Calculated properties

At the r²SCAN on r²SCAN+rVV10 geometries level, a surface Sn atom (bonded to 5 O, and to O of the adsorbate; 1.9 Å below the adsorbate-free surface's top heavy atom) beside the adsorbed product of the step OH* + H2O2 → OOH* + H2O on rutile SnO2(110) bearing terminal and bridging OH at 4.7 and 4.7 nm⁻² respectively (coverage 0.78 per nm²) (remark: the product may have lower forms) shows a Bader atomic charge q(Sn) in the electronic ground state of 2.53 e and a Bader charge on core-ionised Sn, counting the hole's positive charge of 2.83 e.
According to PBEsol on HSE06 geometries, bismuth incorporated on the silicon sublattice in β-trisilicon tetranitride (charge -2, spin 1/2, about Cs symmetry, nucleus: Si with 4 N at 1.67 to 1.78 Å, 3.46 Å from the atom with the most spin, mean of 2 alike) (remark: the isotropic part lacks core polarization) has a ²⁹Si isotropic hf coupling (Axx + Ayy + Azz)/3 of 0.65 MHz and a ²⁹Si anisotropic hyperfine parameter b (with A∥ = a + 2b) of -1.35 MHz.
At the RPBE//rev-vdW-DF2 level, the reaction Al(dmap)* → Al* + dmap* on Al/Cu-terminated θ-CuAl2(101) (dmap: 1-dimethylamino-2-propoxide) (remark: the saddle has no imaginary mode on a rigid slab) shows an activation energy from the adsorbed reactant of 0.95 eV.
According to LDA, Pca2₁ Hf0.5Zr0.5O2 with Ca on 3.12% and W on 3.12% of the cation sites (stress-free, one quasi-random Hf15Zr15CaWO64 cell, single domain, axis 1 the long one and 3 along the polarization as counted from fluorite) (remark: not checked against measurements) has a stiffness coefficient C44 of 88 GPa, a stiffness coefficient C55 of 93 GPa and a stiffness coefficient C66 of 132 GPa.
According to rev-vdW-DF2, MoCp2Cl2 adsorbed on Mo(110) precovered with 11.4 O per nm² (1.75 nm² cell) (remark: this method missed its lab check on clean surfaces; an adsorbed state may be short-lived; it may split as it lands; the layer has a lower arrangement that the search missed; it binds differently on the clean surface) has an adsorption energy relative to that on the clean surface (positive = destabilized) of 0.57 eV.
According to r²SCAN on PBEsol geometries, a random distribution of interstitial oxygen in cubic AlMo3 (space group #223) (12.0 per 100 lattice sites) has a Fermi-level DOS per atom of 0.49 states/(eV atom).
According to DD-r²SCAN, a magnesium–tin defect pair (Mg_{Ga}–Sn_{Ga}) in beta-gallium sesquioxide (space group #12) (in its lowest form at each charge) (remark: the supercell may bias an open shell's anisotropy; not checked against measurements) has a lowest principal elastic dipole moment at charge +1 and EF = Ev (positive sign: defect expands the lattice) of 9.9 eV, an intermediate principal value of the force dipole tensor (elastic dipole, positive for dilation of the crystal) in the +1 charge state, EF at the valence band top of 12.6 eV and a highest principal component of the elastic dipole tensor, P_max (charge state +1, Fermi level at the valence band maximum, positive for expansion of the host) of 14.8 eV.
At the r2SCAN level, an O atom (neighbours Ga at 1.85 Å (which has 4 O), Ga at 1.89 Å (4 O), Ga at 1.94 Å (3 O); 3.32 Å from the defect) at an O vacancy with one H 2.1 Å away (charge 0; as H on metal; the missing O was bonded to 3 Ga; the metals nearest to the vacant site are Ga at 1.7 Å, Ga at 2.2 Å, Ga at 2.4 Å, Ga at 3.2 Å and Ga at 3.4 Å) in amorphous In-Ga oxide (In:Ga = 1:5) (remark: not checked against measurements; a learned potential made the glass; this form is never the stable one in HSE06) shows a ¹⁷O isotropic hyperfine coupling constant of -89.0 MHz, a ¹⁷O HFC tensor principal value of least magnitude of -78.0 MHz, a ¹⁷O hyperfine principal value (intermediate in magnitude) of -79.0 MHz and a principal ¹⁷O hyperfine coupling constant of largest magnitude of -110 MHz.